Relaxed structures from a DFT study of the Zn vacancy at the Zn core of the 30° Shockley partial in ZnSe (F-43m)

They can include metastable forms and reference structures, such as a clean host or a free molecule. Learned potentials proposed many of the starting structures, and made any amorphous part.

The defect in the perfect supercell (Se288Zn287, charge +1, net moment 1 μB), relaxed in r2SCAN:
575
Lattice="20.8208 -19.63 0 20.8208 19.63 0 0 0 16.0279" pbc="T T T"
Se 20.825 -17.167 0.005
Zn 23.139 -16.351 0.001
Se 16.197 -13.896 0.006
Zn 18.512 -13.08 0.002
Se 11.566 -10.632 0.007
Se 18.512 -10.627 -0.002
Zn 13.88 -9.814 0.003
Se 13.881 -7.36 0.001
Zn 9.251 -6.546 0.006
Se 9.252 -4.092 0.003
Se 37.027 -4.074 0.032
Zn 4.627 -3.269 0.007
Zn 11.566 -3.276 0
Se 4.627 -0.815 0.004
Se 25.448 -0.812 0
Se 32.394 -0.804 0.022
Se 39.335 -0.807 0.016
Zn 0.006 0.01 0.01
Zn 6.941 0.002 -0.001
Zn 34.704 0.016 0.019
Se 20.817 2.46 0.003
Se 27.761 2.454 0.006
Se 34.704 2.468 0.014
Zn 23.131 3.276 0.005
Zn 30.073 3.273 0.013
Zn 37.019 3.281 0.011
Se 23.129 5.73 0.01
Se 30.073 5.726 0.011
Zn 25.444 6.545 0.011
Zn 32.386 6.545 0.009
Zn 18.497 6.552 0.007
Se 18.486 9.008 0.007
Se 25.442 8.999 0.013
Zn 20.806 9.814 0.013
Zn 27.757 9.814 0.011
Zn 13.886 9.92 0.02
Se 20.826 12.27 0.034
Se 27.758 12.268 0.01
Zn 23.14 13.092 0.017
Se 23.133 15.544 0.011
Zn 18.51 16.37 0.024
Zn 16.1 13.099 0.09
Zn 29.895 -6.344 0.404
Zn 10.412 9.784 1.948
Zn 19.668 -16.352 2.009
Se 19.668 -13.898 2.005
Se 26.605 -13.903 1.996
Zn 15.038 -13.082 2.01
Zn 21.981 -13.082 2
Se 15.038 -10.629 2.006
Se 21.985 -10.627 1.995
Se 28.922 -10.639 1.994
Zn 10.408 -9.816 2.011
Zn 17.352 -9.812 2.002
Zn 24.3 -9.816 1.988
Se 10.41 -7.362 2.009
Se 17.352 -7.358 1.998
Se 24.293 -7.359 1.987
Se 31.297 -7.376 2.01
Zn 12.724 -6.545 2.005
Zn 19.664 -6.537 1.993
Zn 26.593 -6.539 1.995
Zn 33.657 -6.537 1.981
Se 5.782 -4.089 2.01
Se 12.724 -4.091 2.003
Se 19.663 -4.083 1.997
Se 26.613 -4.085 1.993
Se 33.552 -4.079 2.038
Zn 8.095 -3.272 2.006
Zn 15.038 -3.274 2
Zn 21.975 -3.265 1.996
Zn 35.862 -3.26 2.027
Zn 28.917 -3.233 2.011
Se 1.159 -0.812 2.013
Se 8.096 -0.817 2.002
Se 15.039 -0.819 1.998
Se 21.976 -0.812 2.001
Se 28.918 -0.794 2.011
Se 35.86 -0.805 2.022
Zn 3.473 0.004 2.008
Zn 10.409 0 1.999
Zn 17.349 0.007 2
Zn 24.288 0.007 2.003
Zn 31.239 0.007 2.025
Zn 38.173 0.009 2.018
Se 3.471 2.457 2.004
Se 10.409 2.456 1.994
Se 17.346 2.464 1.999
Se 24.288 2.459 2.009
Se 31.232 2.46 2.018
Se 38.174 2.462 2.013
Zn 5.784 3.271 2
Zn 12.72 3.275 1.991
Zn 19.66 3.279 2.006
Zn 26.602 3.274 2.01
Zn 33.545 3.279 2.019
Se 12.72 5.732 1.98
Se 19.655 5.734 2.01
Se 26.601 5.727 2.014
Se 33.545 5.732 2.013
Zn 8.098 6.532 1.992
Zn 21.971 6.547 2.014
Zn 28.915 6.543 2.015
Zn 15.03 6.556 1.999
Se 15.03 9.012 2.006
Se 21.966 9.001 2.018
Se 28.915 8.997 2.014
Zn 17.339 9.827 2.021
Zn 24.283 9.816 2.016
Se 17.355 12.279 2.041
Se 24.288 12.27 2.021
Zn 19.662 13.099 2.033
Zn 26.603 13.087 2.014
Se 19.669 15.55 2.024
Zn 21.982 16.365 2.017
Se 20.82 -17.172 4.012
Zn 23.134 -16.357 4.008
Se 16.194 -13.9 4.013
Se 23.133 -13.902 4.004
Zn 18.508 -13.083 4.008
Zn 25.447 -13.089 4
Se 11.567 -10.631 4.014
Se 18.508 -10.63 4.004
Se 25.447 -10.633 3.995
Zn 13.881 -9.814 4.011
Zn 20.821 -9.812 3.998
Zn 27.756 -9.815 3.994
Se 13.883 -7.36 4.008
Se 20.817 -7.358 3.996
Se 27.767 -7.358 3.984
Zn 9.252 -6.545 4.013
Zn 16.198 -6.544 4.005
Zn 23.125 -6.537 3.991
Zn 30.086 -6.543 3.992
Se 9.252 -4.091 4.009
Se 16.197 -4.09 4.003
Se 23.134 -4.085 3.997
Se 30.075 -4.087 3.999
Se 37.017 -4.086 4.031
Zn 4.627 -3.271 4.015
Zn 11.566 -3.274 4.006
Zn 18.508 -3.266 4.003
Zn 25.445 -3.266 3.999
Zn 32.392 -3.269 4.029
Se 4.626 -0.818 4.011
Se 11.566 -0.82 4.002
Se 18.506 -0.81 4.004
Se 25.446 -0.814 4.006
Se 32.388 -0.815 4.029
Se 39.328 -0.812 4.021
Zn 0.001 0.005 4.016
Zn 6.939 -0.002 4.007
Zn 13.879 -0.002 3.999
Zn 20.82 0.006 4.006
Zn 27.754 0.012 4.017
Zn 34.701 0.007 4.023
Se 6.939 2.452 4.003
Se 13.879 2.453 3.992
Se 20.816 2.461 4.01
Se 27.759 2.462 4.017
Se 34.701 2.46 4.02
Zn 9.252 3.267 4
Zn 16.189 3.279 4.003
Zn 23.131 3.275 4.014
Zn 30.074 3.273 4.023
Zn 37.015 3.277 4.016
Se 9.255 5.722 3.996
Se 16.185 5.737 4.006
Se 23.128 5.729 4.018
Se 30.074 5.727 4.019
Zn 11.567 6.541 3.986
Zn 25.443 6.544 4.018
Zn 32.387 6.545 4.018
Zn 18.5 6.55 4.014
Se 11.569 8.996 3.967
Se 18.498 9.006 4.025
Se 25.44 8.998 4.021
Zn 13.883 9.824 4.011
Zn 20.813 9.82 4.024
Zn 27.755 9.813 4.018
Se 20.815 12.274 4.034
Se 27.759 12.267 4.017
Zn 16.194 13.088 4.041
Zn 23.131 13.09 4.025
Se 23.134 15.543 4.021
Zn 18.506 16.366 4.024
Se 13.882 12.276 4.058
Zn 19.661 -16.357 6.014
Se 19.66 -13.903 6.011
Se 26.6 -13.909 6.003
Zn 15.037 -13.084 6.017
Zn 21.972 -13.087 6.006
Se 15.039 -10.631 6.014
Se 21.97 -10.633 6.003
Se 28.912 -10.639 5.99
Zn 10.408 -9.817 6.018
Zn 17.353 -9.813 6.01
Zn 24.279 -9.818 5.995
Se 10.41 -7.363 6.016
Se 17.356 -7.359 6.009
Se 24.274 -7.363 5.992
Se 31.237 -7.372 5.97
Zn 12.724 -6.546 6.012
Zn 19.669 -6.54 6.008
Zn 26.575 -6.539 5.976
Se 5.78 -4.092 6.018
Se 12.724 -4.092 6.008
Se 19.666 -4.086 6.006
Se 26.6 -4.087 5.999
Se 33.54 -4.089 6.04
Zn 8.095 -3.276 6.013
Zn 15.038 -3.275 6.005
Zn 21.98 -3.27 6.006
Zn 28.91 -3.261 6
Zn 35.85 -3.264 6.021
Se 1.153 -0.817 6.02
Se 8.095 -0.823 6.01
Se 15.039 -0.821 6
Se 21.977 -0.816 6.009
Se 28.915 -0.812 6.014
Se 35.854 -0.813 6.028
Zn 3.468 -0.001 6.014
Zn 10.408 -0.008 6.006
Zn 17.348 0.009 6.007
Zn 24.29 0 6.014
Zn 31.231 -0.001 6.031
Zn 38.168 0.004 6.021
Se 10.408 2.446 6.002
Se 3.467 2.452 6.011
Se 17.343 2.467 6.011
Se 24.289 2.454 6.017
Se 31.231 2.453 6.026
Se 38.168 2.456 6.02
Zn 5.78 3.266 6.006
Zn 12.721 3.261 5.995
Zn 19.659 3.278 6.013
Zn 26.601 3.273 6.023
Zn 33.544 3.274 6.025
Se 12.723 5.715 5.986
Se 19.654 5.735 6.021
Se 26.601 5.726 6.022
Se 33.544 5.727 6.021
Zn 8.091 6.535 5.997
Zn 15.03 6.547 6.013
Zn 21.97 6.546 6.021
Zn 28.915 6.542 6.023
Se 15.025 9.004 6.026
Se 21.965 9.001 6.029
Se 28.915 8.996 6.021
Zn 10.404 9.801 5.967
Zn 17.338 9.818 6.028
Zn 24.283 9.815 6.025
Se 24.285 12.269 6.027
Zn 19.653 13.094 6.033
Zn 26.601 13.085 6.021
Se 19.661 15.545 6.029
Zn 21.976 16.361 6.022
Zn 33.547 -6.539 6.063
Se 17.337 12.274 6.058
Zn 29.996 -6.526 7.892
Zn 20.817 -19.629 8.022
Se 20.814 -17.177 8.019
Zn 23.128 -16.362 8.014
Se 16.193 -13.903 8.02
Se 23.125 -13.908 8.01
Zn 18.507 -13.085 8.017
Zn 25.436 -13.095 8.003
Se 11.567 -10.634 8.021
Se 18.509 -10.631 8.014
Se 25.43 -10.641 7.997
Zn 13.881 -9.815 8.017
Zn 20.822 -9.812 8.011
Zn 27.738 -9.826 7.984
Se 13.882 -7.361 8.015
Se 20.829 -7.358 8.011
Se 27.713 -7.371 7.976
Zn 9.251 -6.548 8.019
Zn 16.196 -6.543 8.012
Zn 23.145 -6.543 8.014
Se 9.251 -4.094 8.016
Se 16.195 -4.089 8.009
Se 23.138 -4.089 8.01
Se 30.063 -4.085 8
Se 37.008 -4.079 8.031
Zn 4.623 -3.275 8.022
Zn 11.565 -3.279 8.012
Zn 18.507 -3.267 8.008
Zn 25.451 -3.275 8.012
Zn 32.386 -3.285 8.049
Se 4.622 -0.822 8.018
Se 11.566 -0.825 8.009
Se 18.505 -0.812 8.01
Se 25.448 -0.821 8.017
Se 32.386 -0.828 8.034
Se 39.322 -0.815 8.027
Zn 6.936 -0.008 8.013
Zn 13.881 -0.014 8.004
Zn 20.819 0.003 8.012
Zn 27.762 -0.005 8.025
Zn 34.696 -0.001 8.033
Se 6.935 2.445 8.009
Se 13.884 2.439 7.993
Se 27.76 2.45 8.025
Se 20.816 2.458 8.015
Se 34.699 2.452 8.028
Zn 9.249 3.257 8.006
Zn 16.187 3.286 8.016
Zn 23.131 3.273 8.019
Zn 30.073 3.268 8.029
Zn 37.012 3.274 8.023
Se 9.247 5.711 7.998
Se 16.177 5.747 8.029
Se 23.129 5.728 8.023
Se 30.073 5.723 8.027
Zn 11.561 6.517 7.987
Zn 18.495 6.549 8.024
Zn 25.443 6.543 8.026
Zn 32.386 6.543 8.024
Se 11.565 8.969 7.961
Se 18.484 9.008 8.043
Se 25.442 8.997 8.027
Zn 13.865 9.817 8.026
Zn 20.807 9.812 8.035
Zn 27.757 9.813 8.024
Se 20.812 12.268 8.033
Se 27.757 12.266 8.024
Zn 16.15 13.112 8.034
Zn 23.132 13.088 8.03
Se 23.127 15.54 8.027
Zn 18.506 16.365 8.029
Se 13.848 12.272 8.108
Se 31.124 -7.424 9.842
Zn 10.366 9.757 9.939
Zn 19.661 -16.357 10.023
Se 19.663 -13.903 10.02
Se 26.587 -13.919 10.007
Zn 15.037 -13.086 10.023
Zn 21.977 -13.085 10.016
Se 28.877 -10.663 9.986
Se 15.038 -10.632 10.021
Se 21.981 -10.63 10.014
Zn 17.352 -9.813 10.017
Zn 24.294 -9.814 10.009
Se 10.409 -7.364 10.023
Se 17.354 -7.359 10.015
Se 24.314 -7.36 10.018
Zn 12.723 -6.546 10.018
Zn 19.668 -6.54 10.013
Zn 26.634 -6.546 10.022
Se 5.778 -4.094 10.025
Se 12.723 -4.092 10.016
Se 19.664 -4.085 10.012
Se 26.614 -4.094 10.017
Zn 8.093 -3.279 10.02
Zn 15.037 -3.275 10.013
Zn 21.977 -3.268 10.011
Zn 28.932 -3.288 10.03
Zn 35.816 -3.287 10.012
Se 1.15 -0.82 10.025
Se 8.092 -0.826 10.017
Se 15.036 -0.821 10.011
Se 21.976 -0.815 10.015
Se 28.922 -0.83 10.027
Se 35.847 -0.829 10.038
Zn 3.465 -0.006 10.02
Zn 10.406 -0.014 10.012
Zn 17.347 0.005 10.013
Zn 24.289 0.002 10.018
Zn 31.232 -0.009 10.036
Zn 38.159 0 10.028
Se 3.46 2.447 10.017
Se 10.406 2.439 10.009
Se 31.232 2.448 10.033
Se 17.344 2.462 10.016
Se 24.288 2.456 10.022
Se 38.167 2.453 10.027
Zn 12.727 3.234 9.996
Zn 5.773 3.258 10.011
Zn 19.66 3.274 10.019
Zn 26.602 3.271 10.027
Zn 33.543 3.271 10.03
Se 12.73 5.684 9.977
Se 19.657 5.729 10.024
Se 26.601 5.725 10.028
Se 33.544 5.725 10.027
Zn 8.078 6.515 9.998
Zn 21.973 6.543 10.028
Zn 28.915 6.541 10.029
Zn 15.016 6.574 10.035
Se 21.97 8.998 10.033
Se 28.915 8.995 10.028
Zn 24.287 9.814 10.03
Zn 31.229 9.813 10.024
Se 17.324 12.265 10.04
Se 24.283 12.268 10.033
Zn 19.673 13.09 10.03
Zn 26.6 13.083 10.027
Se 19.65 15.543 10.04
Zn 21.973 16.358 10.031
Zn 33.388 -6.597 10.078
Se 33.519 -4.128 10.058
Se 14.984 9.048 10.073
Zn 17.322 9.789 10.058
Zn 30.185 -6.598 11.916
Se 11.501 8.828 11.904
Se 20.822 -17.169 12.026
Zn 23.136 -16.353 12.022
Se 16.195 -13.901 12.027
Se 23.137 -13.899 12.019
Zn 18.509 -13.083 12.023
Zn 25.451 -13.085 12.014
Se 11.566 -10.633 12.028
Se 18.511 -10.629 12.021
Se 25.46 -10.628 12.012
Zn 13.88 -9.815 12.024
Zn 20.824 -9.811 12.017
Zn 27.771 -9.815 12.005
Se 13.881 -7.361 12.022
Se 20.829 -7.357 12.016
Se 27.839 -7.359 12.024
Zn 9.251 -6.547 12.026
Zn 16.195 -6.543 12.018
Zn 23.142 -6.541 12.011
Se 9.251 -4.094 12.024
Se 16.194 -4.089 12.017
Se 23.135 -4.087 12.015
Se 30.107 -4.129 12.016
Zn 4.622 -3.277 12.028
Zn 11.565 -3.278 12.02
Zn 18.506 -3.267 12.015
Zn 25.444 -3.265 12.007
Se 4.618 -0.825 12.025
Se 11.565 -0.824 12.017
Se 18.504 -0.812 12.017
Se 25.449 -0.814 12.021
Se 32.39 -0.824 12.041
Se 39.328 -0.796 12.036
Zn 0.007 0.01 12.03
Zn 6.932 -0.016 12.021
Zn 13.879 -0.008 12.016
Zn 20.818 0.004 12.018
Zn 27.765 -0.001 12.026
Zn 34.697 -0.001 12.044
Se 6.923 2.436 12.017
Se 13.878 2.446 12.013
Se 20.817 2.458 12.023
Se 27.761 2.452 12.03
Se 34.701 2.455 12.034
Zn 9.234 3.233 12.014
Zn 16.185 3.279 12.018
Zn 23.131 3.273 12.026
Zn 30.073 3.27 12.033
Zn 37.015 3.275 12.031
Se 9.218 5.682 12.005
Se 16.181 5.739 12.024
Se 23.13 5.728 12.031
Se 30.073 5.724 12.032
Zn 11.547 6.401 11.984
Zn 18.5 6.535 12.029
Zn 25.444 6.544 12.031
Zn 32.386 6.543 12.03
Se 18.503 8.994 12.039
Se 25.442 8.997 12.034
Zn 13.71 9.81 12.049
Zn 20.82 9.816 12.038
Zn 27.757 9.813 12.031
Se 20.806 12.272 12.045
Se 27.758 12.266 12.03
Zn 23.128 13.087 12.036
Se 23.127 15.539 12.033
Zn 18.514 16.395 12.043
Se 36.987 -4.024 12.061
Zn 32.431 -3.289 12.111
Zn 16.658 13.287 12.096
Se 13.155 12.224 12.36
Se 31.86 -7.411 13.573
Zn 10.508 9.803 13.887
Zn 19.668 -16.351 14.031
Se 19.668 -13.897 14.027
Se 26.622 -13.886 14.016
Zn 15.038 -13.084 14.03
Zn 21.982 -13.08 14.022
Se 15.039 -10.63 14.028
Se 21.987 -10.625 14.02
Se 28.982 -10.586 13.998
Zn 10.408 -9.816 14.031
Zn 17.353 -9.812 14.023
Zn 24.3 -9.811 14.011
Se 10.409 -7.363 14.029
Se 17.354 -7.358 14.021
Se 24.316 -7.355 14.012
Zn 12.723 -6.545 14.025
Zn 19.667 -6.538 14.017
Zn 26.621 -6.519 13.977
Se 5.78 -4.092 14.031
Se 12.723 -4.091 14.024
Se 19.664 -4.084 14.019
Se 26.604 -4.079 14.016
Zn 8.095 -3.277 14.028
Zn 15.036 -3.274 14.021
Zn 21.976 -3.265 14.017
Zn 28.916 -3.284 13.979
Se 1.158 -0.813 14.034
Se 8.094 -0.823 14.025
Se 15.037 -0.819 14.02
Se 21.976 -0.813 14.022
Se 28.926 -0.828 14.025
Se 35.862 -0.802 14.047
Zn 3.472 0.006 14.029
Zn 10.408 -0.01 14.022
Zn 17.347 0.006 14.02
Zn 24.288 0.004 14.023
Zn 31.24 -0.002 14.04
Zn 38.173 0.011 14.047
Se 10.408 2.444 14.018
Se 3.475 2.462 14.025
Se 17.345 2.462 14.021
Se 24.288 2.457 14.03
Se 31.232 2.454 14.038
Se 38.173 2.464 14.035
Zn 5.789 3.283 14.021
Zn 12.724 3.254 14.021
Zn 19.66 3.275 14.027
Zn 26.602 3.273 14.031
Zn 33.544 3.274 14.036
Se 12.721 5.707 14.013
Se 19.658 5.73 14.034
Se 26.601 5.727 14.035
Se 33.545 5.728 14.034
Zn 21.973 6.545 14.034
Zn 28.915 6.543 14.035
Zn 8.118 6.57 14.011
Zn 15.02 6.572 14.021
Se 14.986 9.03 14.017
Se 21.97 9 14.04
Se 28.915 8.996 14.035
Zn 17.313 9.79 14.021
Zn 24.287 9.815 14.038
Se 24.285 12.269 14.038
Zn 26.601 13.085 14.034
Se 19.659 15.545 14.042
Zn 21.977 16.364 14.037
Se 33.557 -4.155 14.064
Zn 35.776 -3.262 14.109
Se 17.348 12.26 14.116
Zn 19.68 13.089 14.07
Se 23.142 -13.895 16.024
Zn 25.456 -13.081 16.018
Se 25.472 -10.622 16.012
Zn 20.826 -9.809 16.021
Zn 27.797 -9.842 16.009
Se 20.829 -7.354 16.019
Se 27.778 -7.365 15.995
Zn 16.194 -6.542 16.024
Zn 23.141 -6.535 16.009
Se 16.194 -4.088 16.024
Se 23.136 -4.083 16.02
Se 30.106 -4.021 16.017
Zn 18.506 -3.266 16.022
Zn 25.445 -3.262 16.024
Zn 32.486 -3.265 16.009
Se 11.567 -0.821 16.025
Se 18.505 -0.811 16.023
Zn 13.88 -0.006 16.024
Zn 20.818 0.006 16.026
Zn 27.762 0.001 16.023
Se 13.882 2.449 16.023
Se 6.942 2.458 16.023
Zn 9.254 3.275 16.017
Zn 16.189 3.283 16.023
Se 9.259 5.734 16.013
Se 16.181 5.741 16.021
Zn 11.569 6.565 16.004
Se 11.582 9.021 15.969
Se 13.843 12.334 15.981
